DFT results

According to optB88-vdW//rev-vdW-DF2, the surface reaction AlClI_ads → AlI_ads + Cl_ads on IrAl(110), Al/Ir termination (remark: this method puts whole depositions too far uphill) has a reaction energy with each species adsorbed separately of 0.32 eV.
According to HSE06, the point defect V(Zn) in sphalerite (SZn) (in its lowest form at each charge) (remark: not checked against measurements) has a transition level ε(-2/0) measured from the VBM of 0.99 eV, a pressure derivative of the (0/-2) level position above the valence-band maximum of -30 meV/GPa and a pressure coefficient of the depth of the (0/-2) charge transition level below the conduction band edge of 93 meV/GPa.
At the r2SCAN level, interstitial Pt in diamond cubic Si (Fd-3m) (in the lowest form on its migration path) (remark: this method missed its lab check) shows an algebraically smallest eigenvalue of Pij, the elastic dipole tensor, in the 0 charge state (positive if the crystal expands) of 7.9 eV, an intermediate eigenvalue of the elastic dipole tensor in charge state 0 (positive for lattice expansion) of 8.8 eV and an elastic dipole tensor, max. principal value (q = 0, > 0 for expansion) of 8.8 eV.
At the LAK on r2SCAN geometries level, an O atom (bonded to 1 In, 1 Ga and 2 Zn at 1.87 to 2.20 Å) in InGaZnO₄ quenched into the amorphous state at 270 K ps⁻¹ (defect-free, quenched sample 1) (remark: such values missed their lab check; a learned potential made the glass) shows a ¹⁷O C_Q of -2.03 MHz.
According to r2SCAN + Boltzmann transport with electron-phonon scattering, B2 RuTi (remark: this method missed its lab check on Hall coefficients for a constant mean free path) has an ordinary low-field Hall coefficient RH at 295 K (negative for electrons) of 9.32 ×10⁻¹⁰ m³/C and a phonon-limited Hall mobility μH at 295 K of 180 cm²/Vs.
According to PBEsol + Kubo-Greenwood, a random distribution of Pd on the Si sublattice of Pd₂Si (P6̄2m, #189) (3.2 per 100 lattice sites, or 10% of the Si sites, atoms at rest, averaged over directions) (remark: not checked against measurements; part may come from the host's own distortion; many defects may have changed form on relaxing) has a residual resistivity ρ0 of 73.8 micro-ohm cm and a ratio of residual resistivity ρ0 to defect content of 23 μΩ cm per % of sites.
At the LC-ωPBE-D3(BJ)/SMD//B3LYP-D4 level, the Si–N bond-breaking reaction between OH⁻ and a cluster mimicking silicon nitride (Si(OH)₃-NH₂) under aqueous conditions (3 further explicit waters, etchant at 1 mol/L, associative path) (remark: this method missed its lab check; the change with temperature is unreliable; ωB97M-V's Si-N barriers are far below those from measured etch rates) shows a per-bond log10 TST rate (rate in s⁻¹) for 1 M etchant at T = 80 °C of 4.1.
According to rev-vdW-DF2//r2SCAN+rVV10, the reaction O-H* + MoO2Cl2 → O-MoO2Cl* + HCl at a full inhibitor layer of 1-octanethiol (bound by OctSH + OH* → C8H17S* + H2O; 4.5 per nm²), less one molecule per cell, on a-Al₂O₃ slab with 7.2 surface OH per nm² (1.11 nm² cell) (remark: not checked against measurements; one patch of a glass that a learned potential made; the slab has a lower form) has an ETS relative to the separated reactants of 0.08 eV, an ETS − EIS, with the adsorbed state as initial state (IS) of 0.80 eV and a ΔEr for non-interacting reactants going to non-interacting products of 0.33 eV.